Simulation summary

## bare amorphous HfO2, reaction [C6H7N]* + HfCl4 → [C6H7N]·HfCl4* at a full inhibitor layer of aniline (bound by aniline → C6H6N* + H*; 1.7 per nm²), 1.19 nm² cell, gas at 10 Pa
transition-state theory on ωB97M-V//r2SCAN+rVV10 results
remark: not checked against measurements; an unconfirmed saddle; one patch of a glass that a learned potential made; the product can fall back, so it assumes a further step that takes 1 s; with estimated vibrations
log10(net TOF / s⁻¹) at 150 °C, without competing reactions: -10.4
log10(net TOF / s⁻¹) at 250 °C, without competing reactions: -8.4
log10(net TOF / s⁻¹) at 350 °C, without competing reactions: -7.1